First-principles data

We ran ωB97X-D3(BJ) on the protonolysis reaction ReCl5(g) + H2O2(g) → Re(OOH)Cl4(g) + HCl(g) and found that its length of the reacting Re–Cl bond in the first reactant is 2.29 Å, its first-reactant Mayer bond order for the Re–Cl bond that undergoes reaction is 1.04, its q_Hirshfeld(Re) in the first reactant is 0.46 e, its d(H–O) of the reacting bond in the second reactant is 0.97 Å and its MBO(H–O) for the reacting bond in the second reactant is 0.98.